Calculated properties

Within LAK, GaBNP in No. 156 (-2.4% biaxial strain parallel to (0001)) is found to have a mean electron mass of 0.24 m_e.
Within GLLB-SC, ZnCd$_2$MgSe$_4$ in No. 111 is found to have a mean electron mass of 0.14 m_e.
Within PBEsol, In$_2$ScN$_3$ in No. 36 is found to have a mean electron mass of 0.21 m_e.
ZrLi$_2$Cs$_2$Se$_4$ in No. 21 was studied in PBEsol, where its mean electron mass equals 1.00 m_e.
Within r²SCAN+SOC, Ga$_2$AgS$_3$I in No. 8 is found to have a mean electron mass of 0.24 m_e.
Within rev-vdW-DF2, GaInSc$_2$S$_6$ in No. 6 (remark: doubtful) is found to have a mean electron mass of 0.98 m_e.
Within rev-vdW-DF2, NaZnSeH in R-3m is found to have a mean electron mass of 0.17 m_e.
Na2H4O2BrI in Pmm2 was studied in r²SCAN+D3(BJ)-ATM, where its mean electron mass equals 0.37 m_e.
Within PBEsol, Zn6S2Se3Te in P3m1 (remark: doubtful: the gap is so narrow that the bands may be inverted) is found to have a mean electron mass of 0.11 m_e.
In$_2$CaCl$_4$ in No. 12 was studied in HSE06 (remark: doubtful), where its mean electron mass equals 0.66 m_e.
Within r2SCAN, AlSc$_6$N$_7$ in No. 148 is found to have a mean electron mass of 0.28 m_e.
SrCuO6I in P312 was studied in r²SCAN+D4, where its mean electron mass equals 2.32 m_e.